First-principles data

Q: What does r²SCAN with semicore states give for an O atom (bonded to 2 In, 1 Ga and 1 Zn at 1.90 to 2.30 Å) in amorphous form of InGaZnO4 (quenched structure 3, no defects) (remark: such values missed their lab check; a learned potential made the glass)?
A: The ¹⁷O NMR quadrupolar coupling parameter C_Q is 1.92 MHz.

Q: What does r²SCAN with semicore states give for an O atom (bonded to 2 Ga and 2 Zn at 1.90 to 2.19 Å) in a-GaZnO (Ga:Zn = 2:1) (quenched structure 1, no defects) (remark: such values missed their lab check; a learned potential made the glass)?
A: The ¹⁷O NMR quadrupolar coupling parameter C_Q is -3.72 MHz.